DFT results

* AgCu<sub>2</sub>O<sub>4</sub> [C2/m, No. 12]: DFT-r2SCAN D<sub>calc</sub> 6.14 g cm⁻³, E<sub>coh</sub> per atom 3.60 eV/atom, total DOS at the Fermi energy 0.334 per eV per atom
* K<sub>3</sub>As<sub>2</sub> [P2<sub>1</sub>, No. 4]: r2SCAN+rVV10 D<sub>calc</sub> 2.36 g cm⁻³, E<sub>coh</sub> per atom 2.21 eV/atom, total DOS at the Fermi energy 0.184 per eV per atom
* Ti24Ge5N21 [P-3m1]: DFT-r2SCAN D<sub>calc</sub> 5.61 g cm⁻³, E<sub>hull</sub> (compound itself excluded from the hull) 27 meV/atom, E<sub>coh</sub> per atom 6.34 eV/atom, total DOS at the Fermi energy 0.43 per eV per atom
* NiTe<sub>3</sub> [P-3m1, No. 164]: r2SCAN+rVV10 D<sub>calc</sub> 7.45 g cm⁻³, E<sub>hull</sub> (compound itself excluded from the hull) 51 meV/atom, E<sub>coh</sub> per atom 3.24 eV/atom, total DOS at the Fermi energy 0.55 per eV per atom
* LiNH<sub>2</sub> [P-42<sub>1</sub>m, No. 113]: vdW-DF3-opt2 D<sub>calc</sub> 1.27 g cm⁻³, E<sub>hull</sub> (compound itself excluded from the hull) 18 meV/atom; vs measured: LiNH2 (I-4): density 1.18 g/cm³ (298 K)
* Li<sub>3</sub>Ti<sub>3</sub>Ta<sub>5</sub>Ir<sub>8</sub>Si<sub>8</sub> [R3m, No. 160]: DFT-r2SCAN D<sub>calc</sub> 11.25 g cm⁻³, E<sub>coh</sub> per atom 6.53 eV/atom
* KOsO<sub>3</sub> [Cmmm, No. 65]: DFT-r2SCAN D<sub>calc</sub> 7.32 g cm⁻³, E<sub>coh</sub> per atom 4.95 eV/atom
* β-Nb<sub>2</sub>N [P-31m, No. 162]: DFT-PBEsol D<sub>calc</sub> 8.38 g cm⁻³, E<sub>hull</sub> (compound itself excluded from the hull) -151 meV/atom, total DOS at the Fermi energy 0.38 per eV per atom; vs measured: Nb2N (phase not stated): density 8.08 g/cm³
* KLa<sub>2</sub>Y<sub>2</sub>In<sub>2</sub>N<sub>3</sub> [R-3m, No. 166]: DFT-r2SCAN D<sub>calc</sub> 5.65 g cm⁻³, E<sub>hull</sub> (compound itself excluded from the hull) 190 meV/atom, E<sub>coh</sub> per atom 4.71 eV/atom, total DOS at the Fermi energy 0.50 per eV per atom
* PbCdTeO<sub>6</sub> [P321, No. 150]: DFT-r2SCAN D<sub>calc</sub> 7.56 g cm⁻³, E<sub>coh</sub> per atom 3.74 eV/atom
* Al<sub>12</sub>Mo<sub>12</sub>O<sub>35</sub>N [Cm, No. 8]: r2SCAN+U D<sub>calc</sub> 4.73 g cm⁻³, E<sub>hull</sub> (compound itself excluded from the hull) 105 meV/atom
* sanbornite (BaSi<sub>2</sub>O<sub>5</sub>): r2SCAN+rVV10 D<sub>calc</sub> 3.83 g cm⁻³, E<sub>hull</sub> (compound itself excluded from the hull) -5 meV/atom, E<sub>coh</sub> per atom 6.48 eV/atom; vs measured: density 3.73 g/cm³ (given as specific gravity)
* Cu<sub>2</sub>HfI<sub>6</sub> [P2<sub>1</sub>/c, No. 14]: r2SCAN+D4 D<sub>calc</sub> 5.48 g cm⁻³
* MgZnSn<sub>2</sub>Sb<sub>4</sub> [I-42m, No. 121]: r2SCAN+rVV10 D<sub>calc</sub> 5.17 g cm⁻³, E<sub>hull</sub> (compound itself excluded from the hull) 25 meV/atom, E<sub>coh</sub> per atom 2.80 eV/atom
* Y<sub>2</sub>TaAlC<sub>2</sub> [P6<sub>3</sub>/mmc, No. 194]: DFT-r2SCAN D<sub>calc</sub> 6.63 g cm⁻³, E<sub>hull</sub> (compound itself excluded from the hull) 100 meV/atom, E<sub>coh</sub> per atom 6.34 eV/atom, total DOS at the Fermi energy 0.48 per eV per atom
* Ga<sub>2</sub>AlGe<sub>3</sub>As<sub>3</sub>O<sub>18</sub> [P4<sub>2</sub>nm, No. 102]: r2SCAN+rVV10 D<sub>calc</sub> 5.99 g cm⁻³, E<sub>hull</sub> (compound itself excluded from the hull) 4 meV/atom, E<sub>coh</sub> per atom 4.94 eV/atom